gallium(III) nitride (GaN), Al-for-Ga substitution complexed with a N vacancy, total magnetic moment 1 μB for q = +2 and 0 μB for q = +1 by HISS (remark: one charge is never the lowest (negative U); the pair isn't bound at some charges; such values missed their lab check) => vertical emission energy if radiative (electron capture at charge +2) 2.09 eV, vertical photoionization energy (hole release from charge +2) 1.97 eV
H-passivated Si(100)-2×1 surface made up of H–Si–Si–H dimers, band of the symmetric N-C stretch of CH2 bonded to C and N (mixed with the antisymmetric Hf-N stretch of N bonded to two C and Hf; skeletal bend at N bonded to two C and Hf; the lower in wavenumber of 2 such; one mode per cell) at the reacting site after the step Si-H* + Hf(NEt2)4 → Si-Hf(NEt2)3* + HNEt2, A_cell = 1.2 nm² by rev-vdW-DF2 (remark: the product may have lower forms) => harmonic wavenumber 552 cm-1
the reaction AlCpCl2* → AlCpCl* + Cl* on Al-terminated D023-ZrAl3(110) by rev-vdW-DF2 (remark: this method puts whole depositions too far uphill) => reaction energy (each species adsorbed separately) -0.01 eV
one Ag adatom on the W(110) surface biaxially compressed by 3% by transition-state theory on r2SCAN+rVV10 (remark: not checked against measurements) => rate per path of hopping in the easiest direction (25 °C) 2.3e+08 s⁻¹, rate per path of hopping in the easiest direction (100 °C) 1.2e+09 s⁻¹, rate per path of hopping in the easiest direction (250 °C) 7.1e+09 s⁻¹, rate per path of hopping in the easiest direction (400 °C) 1.9e+10 s⁻¹
(111) surface of β-PbF2, reaction Pb* + 2 F* + 2 HBr(g) → Pb vacancy + PbBr2(g) + 2 HF(g) at a top Pb atom (originally bonded to 7 F), A = 1.35 nm² per surface cell by ωB97M-V//r2SCAN+rVV10 (remark: r2SCAN+rVV10 missed its lab check on which materials etch; may include a rearrangement of the surface; the vacancy's form may be peculiar to r2SCAN+rVV10) => overall reaction energy per atom removed 1.69 eV
amorphous In-Zn oxide (In:Zn = 1:5), O atom (bonded to 1 In and 3 Zn; 2.62 Å from the defect) (the lower in coupling of 2 such) at an O vacancy with one H 2.7 Å away (charge -1; as H on metal; the missing O was bonded to 4 Zn; the metals nearest to the vacant site are Zn at 1.6 Å, Zn at 1.7 Å, Zn at 1.7 Å, Zn at 2.8 Å and Zn at 3.1 Å) by HSE06 on r2SCAN geometries (remark: such values missed their lab check; a learned potential made the glass; metals trap two of the electrons, and in HSE06 such forms are almost never as stable as charge +1) => quadrupole coupling C_Q of ¹⁷O 1.18 MHz
gallium(III) arsenide (GaAs), Ga-on-As antisite complexed with a N-for-As substitution, charge 0, spin 1, about Cs symmetry, nucleus: Ga with 3 As at 2.46 to 2.47 Å and 1 Ga at 2.48 Å, 2.48 Å from the atom with the most spin by hybrid DFT (HSE06) (remark: the ground state is unsure; the isotropic part lacks core polarization) => principal ⁶⁹Ga hyperfine value (smallest in size) 77.3 MHz, principal ⁶⁹Ga hyperfine value (middle in size) 79.2 MHz, principal ⁶⁹Ga hyperfine value (largest in size) 113 MHz
Co(acac)3 adsorbed on Si-terminated CoSi2(111) precovered with 4.0 I per nm², 1.49 nm² cell, acac: acetylacetonate by rev-vdW-DF2 (remark: this method missed its lab check on clean surfaces) => adsorption energy (negative if bound) -1.01 eV
O dangling bond (backed by one Al and one H) with added H near the interface of amorphous Al2O3 on monolayer WSe2, 0.8 angstroms inside the Al2O3 (amorphous) from interface 2 by r2SCAN+rVV10 (remark: one site in one model; a lower structure may be missing; not checked against measurements) => binding energy (positive if bound) relative to a free H atom (Fermi level at the VBM of monolayer WSe2) 3.89 eV, binding energy (positive if bound) relative to a free H atom (Fermi level at mid-gap of monolayer WSe2) 3.19 eV, binding energy (positive if bound) relative to a free H atom (Fermi level at the CBM of monolayer WSe2) 2.48 eV
wurtzite AlN [P63mc], Zr on Al's site next to a vacancy of N, charge -1, spin 1/2, about Cs symmetry, nucleus: N with 4 Al at 1.88 to 1.92 Å, 4.12 Å from the atom with the most spin, mean of 2 alike by hybrid DFT (HSE06) => principal ¹⁴N hyperfine value (smallest in size) 2.46 MHz, principal ¹⁴N hyperfine value (middle in size) 2.54 MHz, principal ¹⁴N hyperfine value (largest in size) 4.24 MHz, core-polarization part of the isotropic ¹⁴N hyperfine coupling -0.40 MHz
Si DB (N_3 back-bonds) with added H near the Si3N4/GaN(1-100) interface, 5.0 angstroms inside the Si3N4 (amorphous) from interface 2 by DFT (r2SCAN) (remark: one site in one model; a lower structure may be missing; a form with H as a separate proton is probably lower; not checked against measurements) => passivation reaction energy (negative if exothermic) exchanging atoms with H2 molecules (Fermi level at mid-gap of GaN) 0.27 eV
baddeleyite (zirconium oxide), Cl-for-O substitution complexed with a Mg-for-Zr substitution, charge -2, spin 1/2, on the O site with 3 Zr at a mean 2.09 Å, about C1 symmetry, nucleus: Zr with 7 O at 2.07 to 2.27 Å, 3.18 Å from the atom with the most spin by hybrid DFT (HSE06) => net spin on the atom (in its Voronoi cell) 0.176 electrons, net s spin on the atom (in its PAW sphere) 0.011 electrons, net p spin on the atom (in its PAW sphere) 0.001 electrons, net d spin on the atom (in its PAW sphere) 0.123 electrons, net f spin on the atom (in its PAW sphere) 0.001 electrons
amorphous mixed oxide of indium, gallium and zinc in the atomic proportions 5:1:6, O atom (bonded to 3 In; 3.69 Å from the defect) at interstitial H (charge -1; as a hydroxyl; nearest metals Zn at 2.6 Å, In at 2.7 Å, Ga at 2.8 Å, In at 2.9 Å and In at 2.9 Å) by DFT (r2SCAN) (remark: such values missed their lab check; a learned potential made the glass; it may ionize in a larger cell; metals trap two of the electrons, and in HSE06 such forms are almost never as stable as charge +1) => quadrupole coupling C_Q of ¹⁷O 4.99 MHz, field-gradient asymmetry η 0.44
bare (001) face of tetragonal W2N adopting the β-Mo2N structure, ordered monolayer of the carboxylic acid C7H6O2 (R-COOH → RCOO* + ½ H2, R = phenyl), 3.64 molecules/nm², 2 per cell by rev-vdW-DF2 (remark: a carboxylate has bent over, and binds through its carbon too; a ring has leant over, and binds through its carbons) => mean number of bonds to the surface 5 per molecule, mean bond length from the molecule's O to the surface's W 2.05 Å, mean bond length from the molecule's C to the surface's W 2.42 Å
orthorhombic Hf0.5Zr0.5O2 between TiN(111) electrodes with 5.6 more O per nm², Zr atom (bonded to 6 O at 2.06 to 2.34 Å and 1 H at 2.27 Å; bonded to the added H; 2.8 Å into the orthorhombic Hf0.5Zr0.5O2 from the electrode's outer plane that the polarization points away from) at H on O's site (1.2 Å outside the electrode's outer plane that the polarization points away from) in a stack by PBEsol ΔSCF on r2SCAN geometries (remark: atoms' shifts narrowly missed their lab check; one small model of the interface; the oxide has a head-to-head domain wall; a final state screened by an electron from the metal, up to 1 eV under the poorly screened one; the oxide's binding energies are probably too high) => difference of the Zr 3d binding energy from that of gaseous ZrF4 (the solid's counted from the Fermi level, and the gas's from the vacuum level) -9.20 eV
polar orthorhombic (Pca21) HfO2 with Se on 6.25% of the anion sites, stress-free, Hf32O60Se4 cell by r2SCAN+rVV10 => mean Born effective charge of Hf 5.21 e, mean Born effective charge of O -2.66 e, mean Born effective charge of Se -1.78 e
gaseous TiClBr2, name: dibromochlorotitanium by G0W0@ωB97X-D3(BJ)//ωB97X-D3(BJ) (remark: not checked against measurements) => binding energy of occupied level 1 (counted from the highest, with levels of like energy grouped) 9.6 eV, binding energy of occupied level 2 (counted from the highest, with levels of like energy grouped) 11.0 eV, binding energy of occupied level 3 (counted from the highest, with levels of like energy grouped) 11.5 eV, binding energy of occupied level 4 (counted from the highest, with levels of like energy grouped) 11.5 eV, binding energy of occupied level 5 (counted from the highest, with levels of like energy grouped) 11.7 eV, binding energy of occupied level 6 (counted from the highest, with levels of like energy grouped) 12.2 eV
adjacent Nb-on-W and C-on-Se substitution pair in suspended monolayer 2H-WSe2 by rev-vdW-DF2 (remark: not checked against measurements) => binding energy (positive if they attract) (between neutral defects) -0.11 eV
AlH2Cl(ads) → AlH2(ads) + Cl(ads) on Al-terminated NiAl(100) by optB88-vdW//rev-vdW-DF2 (remark: the same calculation in rev-vdW-DF2 missed its lab check; an earlier saddle may be higher) => activation barrier from the adsorbed reactant 0.20 eV, energy of the transition state relative to the gas-phase reactant -2.44 eV
an O vacancy near the interface of amorphous Al2O3 on ZnO(11-20), 4.2 Å into the amorphous Al2O3 from interface 2, at a site bonded to 3 Al by TASK (remark: one site in one model; a metastable level in HSE06; the same calculation in HSE06 missed its lab check) => transition level above valence band of ZnO (+1/0) 2.02 eV
an O vacancy near the interface of amorphous La2O3 on amorphous SiO2, 3.3 Å into the amorphous SiO2 from interface 2, at a site bonded to 2 Si by hybrid DFT (HSE06) (remark: one site in one model; a nearby site is lower; a lower state of another sort isn't counted; this method missed its lab check) => effective correlation energy U (charge +1) -1.00 eV
bixbyite indium sesquioxide [Ia-3], Hf-for-In substitution complexed with an O self-interstitial, ground-state structure at each charge state q by hybrid DFT (HSE06) (remark: the pair may not be bound; the supercell may bias an open shell's anisotropy; not checked against measurements) => lowest principal value of the elastic dipole (positive if it expands the crystal) (charge +2, Fermi level at the valence band top) 8.2 eV, middle principal value of the elastic dipole (positive if it expands the crystal) (charge +2, Fermi level at the valence band top) 9.3 eV, highest principal value of the elastic dipole (positive if it expands the crystal) (charge +2, Fermi level at the valence band top) 14.2 eV
reaction H2* → 2 H* on Al-terminated RuAl(100) precovered with 14.9 Al per nm², lateral cell area: 1.07 nm² by harmonic transition-state theory on optB88-vdW//rev-vdW-DF2 (remark: the same calculation in rev-vdW-DF2 missed its lab check on clean surfaces' barriers; the layer is metastable) => log10 of the forward rate constant in s⁻¹ (200 °C) 3.8, log10 of the forward rate constant in s⁻¹ (300 °C) 4.8, log10 of the forward rate constant in s⁻¹ (400 °C) 5.6, log10 of the backward rate constant in s⁻¹ (300 °C, per site at unit coverages) 5.0, log10 of the reaction probability per collision from the gas (300 °C) -6.5
hydroxylated hexagonal La2O3(0001) (10.0 OH nm⁻²), reaction OH* + H2O2 → OOH* + H2O (surface group's replacement), lateral cell area of 1.20 nm² by r2SCAN+rVV10 (remark: not checked against measurements; the product isn't quite the equation's) => reaction energy (from the separated reactants to the separated products) -0.39 eV, reaction energy (from the separated reactants to the adsorbed products, before desorption) -0.86 eV, desorption energy of the gaseous product 0.47 eV
a-InGaO (In:Ga = 1:2), In atom (bonded to 6 O at 2.06 to 2.63 Å), defect-free, melt-quenched sample 6 by DFT (r2SCAN) (remark: such values missed their lab check, which had only other elements; a learned potential made the glass) => quadrupole coupling C_Q of ¹¹⁵In -248 MHz, field-gradient asymmetry η 0.59
perovskite (BaTiO3)_8 cell with 1 H inserted interstitially and Sc occupying 1 of the Ti positions, lowest-energy configuration found, zero stress, space group P1 by DD-PBE0 on r2SCAN+rVV10 geometries (remark: not checked against measurements) => computed band gap 3.9 eV
amorphous mixed oxide of indium, gallium and zinc in the atomic proportions 2:1:3, H atom (neighbours In at 1.77 Å (which has 4 O); nearest O at 2.39 and 2.48 Å) at interstitial H (charge -1; as H on metal; nearest metals In at 1.8 Å, Zn at 2.4 Å, Zn at 2.5 Å, In at 2.8 Å and Zn at 3.0 Å) by LAK on r2SCAN geometries (remark: such values missed their lab check, which had only other elements; a learned potential made the glass; usually not the lowest form at this charge) => quadrupole coupling C_Q of ²H 0.053 MHz, field-gradient asymmetry η 0.04
ZrSi2 [Cmcm], C49 structure, axes c < a < b, in tension along [001], other stresses relaxed by RPBE (remark: not checked against measurements; in r2SCAN an instability sets in before the peak) => engineering tensile strain at the peak stress 23.1 %
amorphous mixed oxide of indium, gallium and zinc in the atomic proportions 5:1:3, O atom (bonded to 4 In at 2.14 to 2.21 Å), defect-free, melt-quenched sample 5 by HSE06 on r2SCAN geometries (remark: such values missed their lab check; a learned potential made the glass) => quadrupole coupling C_Q of ¹⁷O 2.54 MHz
CH3 adsorbate on a C54-type TiSi2(111) slab with Si termination and 1.7 preadsorbed C6H6 per nm², lateral cell area: 1.82 nm² by rev-vdW-DF2 => shortest bond from adsorbate C to surface Si 1.92 Å, longest C-H bond length within the adsorbate 1.12 Å
amorphous Zn2SiO4, reaction Si-O + NH3 → Si-NH2 + H-O of one molecule with one Si-O bond, at one 1.6 Å bond picked for a low transition state, with the attacked Si bonded to 4 O, and the leaving O to 1 Si and 1 Zn at an angle of 109° to the bond by PBE0-D3(BJ) on r2SCAN+rVV10 geometries (remark: a learned potential made the glass; leaves out any barrier to the bond's final parting) => computed gap of the cell at Γ (at the transition state) 4.47 eV
gallium(III) phosphide (GaP), Ti-for-Ga substitution, charge -1, spin 1, about Td symmetry, nucleus: P with 4 Ga at 2.35 to 2.36 Å, 5.97 Å from the atom with the most spin, mean of 12 alike by r2SCAN on HSE06 geometries (remark: the isotropic part lacks core polarization) => isotropic ³¹P hyperfine coupling a 4.09 MHz, axial ³¹P hyperfine coupling b (A∥ = a + 2b) 0.46 MHz